Simulation summary

Task: estimate the r²SCAN result for Zr2Ni2InSb in I-42d.
Answer: density of states effective mass for electrons 1.6 m0, effective conduction band density of states (300 K) 5e+19 cm⁻³, energy difference between the first and second conduction bands 0.00 eV, effective mass of holes 1.4 m0, DOS effective mass m*_DOS (holes) 5.3 m0 and valence band effective density of states Nv at 300 K 3e+20 cm⁻³

Task: estimate the r2SCAN+rVV10 result for CaCeAg2Cl8 in P2/m.
Answer: density of states effective mass for electrons 33 m0, effective conduction band density of states (300 K) 4.8e+21 cm⁻³, energy difference between the first and second conduction bands 0.08 eV, effective mass of holes 3.1 m0, DOS effective mass m*_DOS (holes) 6.9 m0 and valence band effective density of states Nv at 300 K 4.5e+20 cm⁻³

Task: estimate the r²SCAN result for SrWN3 in C2/m.
Answer: density of states effective mass for electrons 2.1 m0, effective conduction band density of states (300 K) 7.9e+19 cm⁻³, energy difference between the first and second conduction bands 0.65 eV, effective mass of holes 1.9 m0, DOS effective mass m*_DOS (holes) 4.2 m0 and valence band effective density of states Nv at 300 K 2.2e+20 cm⁻³

Task: estimate the r²SCAN result for K2CeW3O12 in R-3m.
Answer: density of states effective mass for electrons 27 m0, effective conduction band density of states (300 K) 3.6e+21 cm⁻³, energy difference between the first and second conduction bands 0.00 eV, effective mass of holes 2.6 m0, DOS effective mass m*_DOS (holes) 5.2 m0 and valence band effective density of states Nv at 300 K 3e+20 cm⁻³

Q: What does r2SCAN+rVV10 give for C6H6ClN5 in P21?
A: The density of states effective mass for electrons is 6.2 m0, the effective conduction band density of states (300 K) is 3.9e+20 cm⁻³, the energy difference between the first and second conduction bands is 0.00 eV, the effective mass of holes is 27 m0, the DOS effective mass m*_DOS (holes) is 19 m0 and the valence band effective density of states Nv at 300 K is 2.1e+21 cm⁻³.

Q: What does r2SCAN+rVV10 give for Rb3H2I in P-3m1?
A: The density of states effective mass for electrons is 0.85 m0, the effective conduction band density of states (300 K) is 2e+19 cm⁻³, the energy difference between the first and second conduction bands is 1.05 eV, the effective mass of holes is 2.8 m0, the DOS effective mass m*_DOS (holes) is 3.7 m0 and the valence band effective density of states Nv at 300 K is 1.7e+20 cm⁻³.

Task: estimate the r2SCAN+U result for Pb(VO)2(PO4)2 in P21/c.
Answer: density of states effective mass for electrons 18 m0, effective conduction band density of states (300 K) 1.9e+21 cm⁻³, ΔE to next CB (same spin) 0.00 eV, effective mass of holes 20 m0, DOS effective mass m*_DOS (holes) 12 m0 and valence band effective density of states Nv at 300 K 1.1e+21 cm⁻³

Q: What does r²SCAN give for TlBa2PuO6 in C2/m?
A: The density of states effective mass for electrons is 2.7 m0, the effective conduction band density of states (300 K) is 1.1e+20 cm⁻³, the ΔE to next CB (same spin) is 0.10 eV, the effective mass of holes is 2.3 m0, the DOS effective mass m*_DOS (holes) is 3.1 m0 and the valence band effective density of states Nv at 300 K is 1.4e+20 cm⁻³.

Q: What does r²SCAN give for AlCm3S6 in Cmc21?
A: The density of states effective mass for electrons is 3.4 m0, the effective conduction band density of states (300 K) is 1.6e+20 cm⁻³, the ΔE to next CB (same spin) is 0.00 eV, the effective mass of holes is 1.7 m0, the DOS effective mass m*_DOS (holes) is 2.6 m0 and the valence band effective density of states Nv at 300 K is 1.1e+20 cm⁻³.

Task: estimate the r2SCAN+U result for BaHo2CoO5 in Pnma.
Answer: density of states effective mass for electrons 4.9 m0, effective conduction band density of states (300 K) 2.7e+20 cm⁻³, ΔE to next CB (same spin) 0.00 eV, effective mass of holes 40 m0, DOS effective mass m*_DOS (holes) 20 m0 and valence band effective density of states Nv at 300 K 2.2e+21 cm⁻³

Q: What does r²SCAN give for IrPS in P21/c?
A: The density of states effective mass for electrons is 1.1 m0, the effective conduction band density of states (300 K) is 3.1e+19 cm⁻³, the energy difference between the first and second conduction bands is 0.13 eV, the effective mass of holes is 0.40 m0, the DOS effective mass m*_DOS (holes) is 0.73 m0 and the valence band effective density of states Nv at 300 K is 1.6e+19 cm⁻³.

Task: estimate the r2SCAN+rVV10 result for C12H16K2N12O16Zn in C2/m.
Answer: density of states effective mass for electrons 4.3 m0, effective conduction band density of states (300 K) 2.2e+20 cm⁻³, energy difference between the first and second conduction bands 0.04 eV, effective mass of holes 13 m0, DOS effective mass m*_DOS (holes) 11 m0 and valence band effective density of states Nv at 300 K 9.3e+20 cm⁻³

Task: estimate the r2SCAN+U result for YCr4Cm3O12 in Pm.
Answer: density of states effective mass for electrons 3.8 m0, effective conduction band density of states (300 K) 1.9e+20 cm⁻³, ΔE to next CB (same spin) 0.00 eV, energy offset to the CBM of the other spin channel 0.02 eV, effective mass of holes 6.7 m0 and DOS effective mass m*_DOS (holes) 6.8 m0

Task: estimate the r²SCAN result for ScSeS in P-1.
Answer: density of states effective mass for electrons 2.4 m0, effective conduction band density of states (300 K) 9.4e+19 cm⁻³, energy difference between the first and second conduction bands 0.48 eV, effective mass of holes 0.44 m0, DOS effective mass m*_DOS (holes) 1.2 m0 and valence band effective density of states Nv at 300 K 3.4e+19 cm⁻³

Task: estimate the r²SCAN result for Zr2O(AsO4)2 in Cmce.
Answer: density of states effective mass for electrons 1.7 m0, effective conduction band density of states (300 K) 5.7e+19 cm⁻³, energy difference between the first and second conduction bands 0.00 eV, effective mass of holes 3.9 m0, DOS effective mass m*_DOS (holes) 5.8 m0 and valence band effective density of states Nv at 300 K 3.5e+20 cm⁻³

Q: What does r2SCAN+rVV10 give for Ba2YScS5 in Cmc21?
A: The density of states effective mass for electrons is 0.59 m0, the effective conduction band density of states (300 K) is 1.1e+19 cm⁻³, the energy difference between the first and second conduction bands is 0.66 eV, the effective mass of holes is 0.89 m0, the DOS effective mass m*_DOS (holes) is 1.0 m0 and the valence band effective density of states Nv at 300 K is 2.6e+19 cm⁻³.

Task: estimate the r²SCAN result for NaZn4AsP2 in R-3m.
Answer: density of states effective mass for electrons 1.4 m0, effective conduction band density of states (300 K) 4.2e+19 cm⁻³, energy difference between the first and second conduction bands 0.82 eV, effective mass of holes 0.54 m0, DOS effective mass m*_DOS (holes) 1.2 m0 and valence band effective density of states Nv at 300 K 3.3e+19 cm⁻³

Q: What does r²SCAN give for double perovskite Ba2LuNbO6?
A: The density of states effective mass for electrons is 4.9 m0, the effective conduction band density of states (300 K) is 2.7e+20 cm⁻³, the energy difference between the first and second conduction bands is 0.00 eV, the effective mass of holes is 1.7 m0, the DOS effective mass m*_DOS (holes) is 6.0 m0 and the valence band effective density of states Nv at 300 K is 3.6e+20 cm⁻³.

Task: estimate the r²SCAN result for EuScGe2O7 in C2.
Answer: density of states effective mass for electrons 10 m0, effective conduction band density of states (300 K) 8.3e+20 cm⁻³, ΔE to next CB (same spin) 3.71 eV, energy offset to the CBM of the other spin channel 3.77 eV, effective mass of holes 7.0 m0 and DOS effective mass m*_DOS (holes) 7.2 m0

Q: What does r2SCAN+rVV10 give for BaGdAgSe2S in Cmcm?
A: The density of states effective mass for electrons is 0.72 m0, the effective conduction band density of states (300 K) is 1.5e+19 cm⁻³, the ΔE to next CB (same spin) is 0.30 eV, the effective mass of holes is 0.75 m0, the DOS effective mass m*_DOS (holes) is 0.78 m0 and the valence band effective density of states Nv at 300 K is 1.7e+19 cm⁻³.

Q: What does r2SCAN+rVV10 give for Pb5SeS4 in I4/mmm?
A: The density of states effective mass for electrons is 0.44 m0, the effective conduction band density of states (300 K) is 7.3e+18 cm⁻³, the energy difference between the first and second conduction bands is 0.19 eV, the effective mass of holes is 0.17 m0, the DOS effective mass m*_DOS (holes) is 0.42 m0 and the valence band effective density of states Nv at 300 K is 6.8e+18 cm⁻³.

Task: estimate the r²SCAN result for CuVF6 in I4/mmm.
Answer: density of states effective mass for electrons 2.6 m0, effective conduction band density of states (300 K) 1.1e+20 cm⁻³, ΔE to next CB (same spin) 0.70 eV, energy offset to the CBM of the other spin channel 1.50 eV, effective mass of holes 6.3 m0 and DOS effective mass m*_DOS (holes) 7.3 m0

Task: estimate the r²SCAN result for Ag3RuF7 in Cm.
Answer: density of states effective mass for electrons 5.3 m0, effective conduction band density of states (300 K) 3.1e+20 cm⁻³, energy difference between the first and second conduction bands 1.16 eV, effective mass of holes 5.2 m0, DOS effective mass m*_DOS (holes) 7.9 m0 and valence band effective density of states Nv at 300 K 5.6e+20 cm⁻³

Q: What does r2SCAN+rVV10 give for K2LiLuSb2 in Ibam?
A: The density of states effective mass for electrons is 2.5 m0, the effective conduction band density of states (300 K) is 9.7e+19 cm⁻³, the energy difference between the first and second conduction bands is 0.08 eV, the effective mass of holes is 0.82 m0, the DOS effective mass m*_DOS (holes) is 1.5 m0 and the valence band effective density of states Nv at 300 K is 4.7e+19 cm⁻³.

Q: What does r²SCAN give for CaTiF6 in Fm-3m?
A: The density of states effective mass for electrons is 24 m0, the effective conduction band density of states (300 K) is 3e+21 cm⁻³, the energy difference between the first and second conduction bands is 0.00 eV, the effective mass of holes is 5.9 m0, the DOS effective mass m*_DOS (holes) is 22 m0 and the valence band effective density of states Nv at 300 K is 2.6e+21 cm⁻³.

Q: What does r²SCAN give for monoclinic K3NaCr2O8?
A: The density of states effective mass for electrons is 7.2 m0, the effective conduction band density of states (300 K) is 4.8e+20 cm⁻³, the energy difference between the first and second conduction bands is 0.01 eV, the effective mass of holes is 10 m0, the DOS effective mass m*_DOS (holes) is 16 m0 and the valence band effective density of states Nv at 300 K is 1.6e+21 cm⁻³.

Task: estimate the r2SCAN+U result for CaFe2O(BO3)2 in R32.
Answer: density of states effective mass for electrons 26 m0, effective conduction band density of states (300 K) 3.4e+21 cm⁻³, ΔE to next CB (same spin) 0.00 eV, effective mass of holes 7.2 m0, DOS effective mass m*_DOS (holes) 11 m0 and valence band effective density of states Nv at 300 K 9.7e+20 cm⁻³

Q: What does r²SCAN give for CaSi6N8 in Imm2?
A: The density of states effective mass for electrons is 1.9 m0, the effective conduction band density of states (300 K) is 6.5e+19 cm⁻³, the energy difference between the first and second conduction bands is 1.43 eV, the effective mass of holes is 1.8 m0, the DOS effective mass m*_DOS (holes) is 3.5 m0 and the valence band effective density of states Nv at 300 K is 1.7e+20 cm⁻³.

Task: estimate the r²SCAN result for PbCuVO4(OH) in Pnma.
Answer: density of states effective mass for electrons 10 m0, effective conduction band density of states (300 K) 8.5e+20 cm⁻³, ΔE to next CB (same spin) 0.00 eV, effective mass of holes 5.9 m0, DOS effective mass m*_DOS (holes) 5.3 m0 and valence band effective density of states Nv at 300 K 3.1e+20 cm⁻³

Q: What does r2SCAN+rVV10 give for AgAt in F-43m?
A: The density of states effective mass for electrons is 0.098 m0, the effective conduction band density of states (300 K) is 7.7e+17 cm⁻³, the effective mass of holes is 0.73 m0, the DOS effective mass m*_DOS (holes) is 1.9 m0, the valence band effective density of states Nv at 300 K is 6.6e+19 cm⁻³ and the ΔE(VB1–VB2) is 0.00 eV.

Task: estimate the r²SCAN result for Ti2O(PO4)2 in P-1.
Answer: density of states effective mass for electrons 14 m0, effective conduction band density of states (300 K) 1.2e+21 cm⁻³, energy difference between the first and second conduction bands 0.00 eV, effective mass of holes 11 m0, DOS effective mass m*_DOS (holes) 11 m0 and valence band effective density of states Nv at 300 K 8.8e+20 cm⁻³

Task: estimate the r2SCAN+rVV10 result for Pa(HPO3)2 in P-3m1.
Answer: density of states effective mass for electrons 8.9 m0, effective conduction band density of states (300 K) 6.6e+20 cm⁻³, ΔE to next CB (same spin) 0.00 eV, energy offset to the CBM of the other spin channel 0.32 eV, DOS effective mass m*_DOS (holes) 21 m0 and valence band effective density of states Nv at 300 K 2.4e+21 cm⁻³